Computed values

formula  space group  case  theory  remark  result
product-side complex on the gas-phase silylation pathway from WOF4 + SiHCl3 to WO(SiCl3)F3 + HF  -  singlet state  PW6B95-D3(BJ)//ωB97X-D3(BJ)  not checked against measurements  relative enthalpy at 298 K (vs. separated reactants) 87.7 kJ/mol
Si(100)(2×1) with 0.5 ML OH and 0.5 ML H paired on each dimer, with OH confined to one side of the row  -  Cl atom (in a molecule with no bond to the surface; bonded to 3 F) of intact adsorbed ClF3, at a coverage of 0.85/nm²  r²SCAN ΔSCF on r²SCAN+rVV10 geometries  the surface is metastable, as it has a lower form; at best metastable, as a reacted form is lower; less sure, as electrons probably drifted into a level that the hole pulls down; a charge-transfer final state, so the main line may lie higher; functionals disagree widely  Cl 2p3/2 core-level binding energy (CLBE, from the surface's pre-adsorption vacuum level, aligned to one measured peak) 207.16 eV
β-Si3N4(0001) functionalized with NH2 at 6.0/nm² and NH at 6.0/nm²  -  band of the bend of NH bonded to two Si (the 3rd highest in wavenumber of 4 such; one mode per cell) at the reacting site after the step N-H* + SiCl4 → N-SiCl3* + HCl, 1.5 nm² supercell  rev-vdW-DF2  such values missed their lab check in r2SCAN+rVV10; the product may have lower forms  harmonic frequency 1150 cm^-1
cubic BAs  F-43m  As on B's site next to As on B's site, in its lowest form at each charge  DFT-HSE06  not checked against measurements  E_f(strained) − E_f(unstrained) for q = +1 at EF = E_VBM, hydrostatic ΔV/V0 = -1.5% 463 meV; E_f(strained) − E_f(unstrained) for q = +1 at EF = E_VBM, hydrostatic ΔV/V0 = +1.5% -451 meV; E_f(ε) − E_f(0) for charge state q = +1 with EF at the VBM, biaxial strain ε = -2% in the (001) plane, most favorable orientation 795 meV; E_f(ε) − E_f(0) for charge state q = +1 with EF at the VBM, biaxial strain ε = +2% in the (001) plane, most favorable orientation -875 meV; change in defect formation energy at -1% strain under uniaxial stress along [110] for charge state +1, most favorable orientation, Fermi level at the VBM 183 meV; change in defect formation energy at +1% strain under uniaxial stress along [110] for charge state +1, most favorable orientation, Fermi level at the VBM -233 meV
one F atom on free-standing graphene with a four-atom hole (one C and its three neighbours) whose 6 rim atoms each carry one H  -  saddle-point configuration for penetration  HSE06-D3(BJ) on r²SCAN+rVV10 geometries  -  net magnetic moment 1 μ_B
F at an interstitial site in amorphous InGaZnO4 formed by cooling at 3 K/ps  -  at a site where it rests at charge -1 as a fluoride ion, with F bonded to Zn at 2.04 Å, In at 2.23 Å, Zn at 2.30 Å, In at 2.43 Å, Fermi level at the conduction band minimum, against ½F2  DFT-r2SCAN  a learned potential made the glass; not checked against measurements; one site in one model; includes a lasting rearrangement of the glass  defect formation energy, q = -1 -3.12 eV
the reaction HCl* → Cl* + H* on Al-terminated γ-TiAl(110) precovered with 11.0 Cl per nm²  -  1.37 nm² cell  harmonic transition-state theory on RPBE//rev-vdW-DF2  the layer has a lower arrangement that the search missed; the surface itself rearranges; counts from the reactant's rearranged layer; the top may be too high, as its layer is in a higher form than the reactant's; may include a further rebuilding of the surface; the layer is metastable  common logarithm of the reaction probability per surface collision from the gas phase at 300 °C, layer blocking not included -30.5
clean TiN(100)  -  surface Ti atom (bonded to 5 N, and to F of the adsorbate; level with the adsorbate-free surface's top heavy atom; one of 4 alike) beside the adsorbed product of the step WF6 → WF5* + F*, at a coverage of 0.86/nm²  r²SCAN ΔSCF on r²SCAN+rVV10 geometries  its lab check passed, but had no case like this; the program warned about the relaxation's electronic state; the product may have lower forms  ΔBE(Ti 2p3/2) vs. the substrate peak 0.20 eV; Ti 2p3/2 CLS in the initial-state approximation, relative to the substrate peak 0.36 eV; final-state contribution to the Ti 2p3/2 core-level shift relative to the substrate peak -0.16 eV
Ti(cyclo[CCHCHCHCH])(CH3)2Cp adsorbed on Si/Ti-terminated Ti5Si3(0001)  -  -  rev-vdW-DF2  the program warned about an electronic state; an adsorbate's ring lies on the surface, and has nearly left its metal  C–H bond length in the adsorbate 1.18 angstrom; longest C-C bond length in the adsorbate 1.47 angstrom
reaction Si3H8* → SiH3SiH2* + SiH3* on Si-terminated IrSi(011) (axes b < a < c) precovered with 7.6 Si per nm²  -  1.57 nm² surface supercell  rev-vdW-DF2  -  breaking Si–Si bond length in the transition state 2.49 angstrom; transition-state imaginary-mode wavenumber with immobile slab atoms, sign dropped 170 cm^-1; net Bader charge on the adsorbate in the activated complex -0.03 e; zero-point energy correction to the forward activation energy -0.04 eV
c-CeO2(100) (fluorite, Fm-3m, free-standing slab, 6 cation layers)  -  biaxial strain ε = -2%, bare surfaces  r²SCAN+rVV10  not checked against measurements; the k-mesh can miss a band edge  E_vac − E_CBM(bulk) averaged over both faces 5.41 eV
amorphous SiO2 with a surface Si-CH3 density of 4.1 nm⁻²  -  intact adsorbed Hf(MeCp)2Me(OMe), at a coverage of 0.69/nm²  r²SCAN on r²SCAN+rVV10 geometries  one small patch, and a learned potential made the glass  adsorption-induced vacuum level shift ΔE_vac (relative to the surface without adsorbate) 0.20 eV